{"compound": "bare W(110) surface", "system": "reaction Ta(NtBu)(NMe2)3 → Ta(NMe2)3* + NtBu* (Ta(NtBu)(NMe2)3 = (tert-butylimido)tris(dimethylamido)tantalum), A = 1.13 nm², P = 10 Pa", "method": "transition-state theory on optB88-vdW//r2SCAN+rVV10", "remark": "r2SCAN+rVV10 missed its lab check on sticking probabilities; crowded by its periodic images; with estimated vibrations", "log10 of the net rate per site in s⁻¹, ignoring competing reactions (150 °C)": 3.4, "log10 of the net rate per site in s⁻¹, ignoring competing reactions (250 °C)": 4.0, "log10 of the net rate per site in s⁻¹, ignoring competing reactions (350 °C)": 4.0, "log10 of the net rate per site in s⁻¹, ignoring competing reactions (450 °C)": 4.0}
{"compound": "amorphous Al2O3 surface bearing 7.2 OH groups per nm²", "system": "reaction O-H* + HfCl4 → O-HfCl3* + HCl at a full inhibitor layer of ethanol (bound by EtOH + OH* → C2H5O* + H2O; 5.4 per nm²), A = 1.11 nm², P = 10 Pa", "method": "transition-state theory on r2SCAN+rVV10", "remark": "not checked against measurements; one patch of a glass that a learned potential made; the slab has a lower form; with estimated vibrations", "log10 of the net rate per site in s⁻¹, ignoring competing reactions (150 °C)": -1.0, "log10 of the net rate per site in s⁻¹, ignoring competing reactions (250 °C)": -0.8, "log10 of the net rate per site in s⁻¹, ignoring competing reactions (350 °C)": -0.7}
{"compound": "bare Ru(0001) surface", "system": "reaction Ru(cymene)(chd) → C16H21Ru* + H* (by C-H scission; Ru(cymene)(chd) = (1,3-cyclohexadiene)(p-cymene)ruthenium) at a full inhibitor layer of aniline (bound by aniline → C6H6N* + ½ H2; 1.9 per nm²), A = 1.57 nm², P = 10 Pa", "method": "transition-state theory on r2SCAN+rVV10", "remark": "not checked against measurements; assumes that the H is carried off; with estimated vibrations", "log10 of the net rate per site in s⁻¹, ignoring competing reactions (150 °C)": 2.8, "log10 of the net rate per site in s⁻¹, ignoring competing reactions (250 °C)": 1.7, "log10 of the net rate per site in s⁻¹, ignoring competing reactions (350 °C)": 1.0}
{"compound": "amorphous Si3N4 with 4.3 NH2 and 4.3 NH per nm²", "system": "reaction [C4H11O3Si]* + Ru(tmm)(CO)3 → [C4H11O3Si]Ru(tmm)(CO)2* + CO (Ru(tmm)(CO)3 = tricarbonyl(trimethylenemethane)ruthenium) at a full inhibitor layer of butyltrihydroxysilane (bound by Si(nBu)(OH)3 + NH2* → SiC4H11O3* + NH3; 3.4 per nm²), less one molecule per cell,, 1.16 nm² cell, gas at 10 Pa", "method": "transition-state theory on optB88-vdW//r2SCAN+rVV10", "remark": "not checked against measurements; its edge-sharing tetrahedra may be unusually reactive; one patch of a glass that a learned potential made; the reference layer relaxed to a lower form; the slab has a lower form; with estimated vibrations", "log10 of the net rate per site in s⁻¹, ignoring competing reactions (150 °C)": -11.1, "log10 of the net rate per site in s⁻¹, ignoring competing reactions (250 °C)": -9.0, "log10 of the net rate per site in s⁻¹, ignoring competing reactions (350 °C)": -7.6}
{"compound": "amorphous HfO2 surface bearing 6.7 OH groups per nm²", "system": "reaction C5H13O2Si* + H2 → C5H14O2Si + H* at a full inhibitor layer of trimethoxy(propyl)silane (bound by Si(nPr)(OMe)3 + H* → SiC5H13O2* + CH4O; 2.5 per nm²), A = 1.19 nm², P = 10 Pa", "method": "transition-state theory on rev-vdW-DF2//r2SCAN+rVV10", "remark": "r2SCAN+rVV10 missed its lab check on layers' densities and losses; a higher saddle may lie on the way; one patch of a glass that a learned potential made; the loss may only thin the layer; the reference surface relaxed to a lower form", "log10 of the net rate per site in s⁻¹, ignoring competing reactions (150 °C)": -22.1, "log10 of the net rate per site in s⁻¹, ignoring competing reactions (250 °C)": -17.5, "log10 of the net rate per site in s⁻¹, ignoring competing reactions (350 °C)": -14.4, "log10 of the net rate per site in s⁻¹, ignoring competing reactions (450 °C)": -12.2}
{"compound": "Si(100)-(2×1) surface with one NH2 and one H per dimer and all NH2 groups aligned on one side of the row", "system": "reaction C4H9S* → C4H8 + SH* at a full inhibitor layer of butanethiol (bound by BuSH + NH2* → C4H9S* + NH3; 3.4 per nm²), lateral cell area: 1.18 nm²", "method": "transition-state theory on optB88-vdW//r2SCAN+rVV10", "remark": "r2SCAN+rVV10 missed its lab check on layers' densities and losses", "log10 of the net rate per site in s⁻¹, ignoring competing reactions (150 °C)": -11.7, "log10 of the net rate per site in s⁻¹, ignoring competing reactions (250 °C)": -6.7, "log10 of the net rate per site in s⁻¹, ignoring competing reactions (350 °C)": -3.2, "log10 of the net rate per site in s⁻¹, ignoring competing reactions (450 °C)": -0.7}
{"compound": "hydroxylated monoclinic ZrO2(-111), with 4.5 bridging OH per nm²", "system": "reaction OH* + BuPO3H2 → O2P(OH)Bu* + H2O (BuPO3H2 = butylphosphonic acid), 1.33 nm² cell, gas at 10 Pa", "method": "transition-state theory on r2SCAN+rVV10", "remark": "this method missed its lab check on sticking probabilities; an upper limit; includes a rearrangement of the surface; no saddle was found; with estimated vibrations", "log10 of the net rate per site in s⁻¹, ignoring competing reactions (150 °C)": 4.3, "log10 of the net rate per site in s⁻¹, ignoring competing reactions (250 °C)": 4.3, "log10 of the net rate per site in s⁻¹, ignoring competing reactions (350 °C)": 4.3, "log10 of the net rate per site in s⁻¹, ignoring competing reactions (450 °C)": 4.2}
{"compound": "amorphous SiO2 surface bearing 4.1 OH groups per nm²", "system": "reaction Ru(tmm)(CO)3 → Ru(tmm)(CO)2* + CO (Ru(tmm)(CO)3 = tricarbonyl(trimethylenemethane)ruthenium) at a full inhibitor layer of acetic acid (bound by AcOH + OH* → C2H3O2* + H2O; 3.4 per nm²), A = 1.45 nm², P = 10 Pa", "method": "transition-state theory on r2SCAN+rVV10", "remark": "not checked against measurements; from a constrained structure, not a true saddle; one patch of a glass that a learned potential made; the constraint may raise the top; the slab has a lower form; with estimated vibrations", "log10 of the net rate per site in s⁻¹, ignoring competing reactions (150 °C)": -19.6, "log10 of the net rate per site in s⁻¹, ignoring competing reactions (250 °C)": -16.2, "log10 of the net rate per site in s⁻¹, ignoring competing reactions (350 °C)": -13.9}
{"compound": "amorphous TiO2 surface bearing 4.1 OH groups per nm²", "system": "reaction HfI4 → HfI3* + I*, A = 1.46 nm², P = 10 Pa", "method": "transition-state theory on r2SCAN+rVV10", "remark": "this method missed its lab check on sticking probabilities; one patch of a glass that a learned potential made; other bonds change too; the product can fall back, so it assumes a further step that takes 1 s; with estimated vibrations", "log10 of the net rate per site in s⁻¹, ignoring competing reactions (150 °C)": -6.3, "log10 of the net rate per site in s⁻¹, ignoring competing reactions (250 °C)": -5.2, "log10 of the net rate per site in s⁻¹, ignoring competing reactions (350 °C)": -4.5, "log10 of the net rate per site in s⁻¹, ignoring competing reactions (450 °C)": -4.2}
{"compound": "bare Cu(111) surface", "system": "reaction HfCpCl3 → HfCl3* + C5H5* (HfCpCl3 = trichloro(cyclopentadienyl)hafnium) at a full inhibitor layer of butanethiol (bound by BuSH → C4H9S* + ½ H2; 6.1 per nm²), A = 1.48 nm², P = 10 Pa", "method": "transition-state theory on optB88-vdW//r2SCAN+rVV10", "remark": "not checked against measurements; a surface atom is drawn up, over an unknown barrier; from a constrained structure, not a true saddle; its electronic state is in doubt; the final products' energy is unknown; with estimated vibrations", "log10 of the net rate per site in s⁻¹, ignoring competing reactions (150 °C)": -44.7, "log10 of the net rate per site in s⁻¹, ignoring competing reactions (250 °C)": -36.4, "log10 of the net rate per site in s⁻¹, ignoring competing reactions (350 °C)": -30.7}
{"compound": "bare Mo(110) surface", "system": "reaction Mo(CO)6 → Mo(CO)5* + CO* at a full inhibitor layer of butanal (bound by butanal → C4H7O* + ½ H2; 5.9 per nm²), less one molecule per cell,, A = 1.54 nm², P = 10 Pa", "method": "transition-state theory on r2SCAN+rVV10", "remark": "not checked against measurements; with estimated vibrations", "log10 of the net rate per site in s⁻¹, ignoring competing reactions (150 °C)": -18.1, "log10 of the net rate per site in s⁻¹, ignoring competing reactions (250 °C)": -15.3, "log10 of the net rate per site in s⁻¹, ignoring competing reactions (350 °C)": -13.4}
{"compound": "disordered RuO2/Ru(0001) with 3.8 OH nm⁻², a stand-in for ruthenium's native oxide", "system": "reaction pyridine → C5H4N* + H* (by C-H scission), A = 1.57 nm², P = 10 Pa", "method": "transition-state theory on optB88-vdW//r2SCAN+rVV10", "remark": "r2SCAN+rVV10 missed its lab check on sticking probabilities; includes a rearrangement of the surface; its electronic state is in doubt; one patch of a glass that a learned potential made; the product can fall back, so it assumes a further step that takes 1 s; with estimated vibrations", "log10 of the net rate per site in s⁻¹, ignoring competing reactions (150 °C)": -14.4, "log10 of the net rate per site in s⁻¹, ignoring competing reactions (250 °C)": -12.0, "log10 of the net rate per site in s⁻¹, ignoring competing reactions (350 °C)": -11.9, "log10 of the net rate per site in s⁻¹, ignoring competing reactions (450 °C)": -12.2}
{"compound": "TiN(100) (clean surface)", "system": "reaction Ru(dmbd)(CO)3 → Ru(dmbd)(CO)2* + CO* (Ru(dmbd)(CO)3 = tricarbonyl(2,3-dimethylbutadiene)ruthenium) at a full inhibitor layer of aniline (bound by aniline → C6H6N* + ½ H2; 4.5 per nm²), less one molecule per cell,, A = 1.78 nm², P = 10 Pa", "method": "transition-state theory on optB88-vdW//r2SCAN+rVV10", "remark": "not checked against measurements; the product can fall back, so it assumes a further step that takes 1 s; with estimated vibrations", "log10 of the net rate per site in s⁻¹, ignoring competing reactions (150 °C)": -21.6, "log10 of the net rate per site in s⁻¹, ignoring competing reactions (250 °C)": -20.6, "log10 of the net rate per site in s⁻¹, ignoring competing reactions (350 °C)": -19.9}
{"compound": "amorphous Ta2O5 surface bearing 4.7 OH groups per nm²", "system": "reaction Ru(EtCp)2 → Ru(EtCp)* + EtCp* (Ru(EtCp)2 = bis(ethylcyclopentadienyl)ruthenium), A = 1.27 nm², P = 10 Pa", "method": "transition-state theory on ωB97M-V//r2SCAN+rVV10", "remark": "r2SCAN+rVV10 missed its lab check on sticking probabilities; a lower path may exist; one patch of a glass that a learned potential made; the product can fall back, so it assumes a further step that takes 1 s; the slab has a lower form; with estimated vibrations", "log10 of the net rate per site in s⁻¹, ignoring competing reactions (150 °C)": -32.6, "log10 of the net rate per site in s⁻¹, ignoring competing reactions (250 °C)": -27.2, "log10 of the net rate per site in s⁻¹, ignoring competing reactions (350 °C)": -25.2, "log10 of the net rate per site in s⁻¹, ignoring competing reactions (450 °C)": -23.8}
{"compound": "model native oxide of Cu: Cu2O(100), bridging OH coverage 5.6 per nm²", "system": "reaction O-H* + Hf(OiPr)4 → O-Hf(OiPr)3* + iPrOH (Hf(OiPr)4 = tetraisopropoxohafnium), A = 1.43 nm², P = 10 Pa", "method": "transition-state theory on optB88-vdW//r2SCAN+rVV10", "remark": "r2SCAN+rVV10 missed its lab check on sticking probabilities; crowded by its periodic images; includes a rearrangement of the surface", "log10 of the net rate per site in s⁻¹, ignoring competing reactions (150 °C)": 4.1, "log10 of the net rate per site in s⁻¹, ignoring competing reactions (250 °C)": 4.1, "log10 of the net rate per site in s⁻¹, ignoring competing reactions (350 °C)": 4.0, "log10 of the net rate per site in s⁻¹, ignoring competing reactions (450 °C)": 4.0}